First-principles data

| Crystal | Space group | Theory | Remark | Computed band gap [eV] | experimental value |
|---|---|---|---|---|---|
| MnCaNa3N3 | C2/m | HSE06 | - | 0.00 | - |
| barium digermanide | Pnma | HSE06 | - | 0.93 | band gap = 1.0 eV (orthorhombic) |
| SnIn2O5 | Cmcm | r²SCAN | - | 1.99 | - |
| Hg27S26Br | F-43m | HSEsol | - | 0.00 | - |
| TlBiTe2 | R-3m | HSE06 | without spin-orbit coupling | 0.67 | - |
| Cu3GeO4 | Pmn2_1 | r²SCAN | - | 0.00 | - |
| Rb3Mg2Cl7 | I4/mmm | HSE06 | - | 6.16 | - |
| Ga2BiP | I-42d | HSE06 | - | 0.55 | - |
| Cu4Te3S | Pmn2_1 | HSE06 | - | 0.78 | - |
| Cd2SnS4 | I-42m | DD-RSH-CAM with spin-orbit coupling | - | 3.29 | - |
| BeCdSn2As4 | I-4 | HSE06 | - | 0.79 | - |
| GaZn2AgS4 | I-42m | an optimally tuned hybrid with spin-orbit coupling | - | 3.19 | - |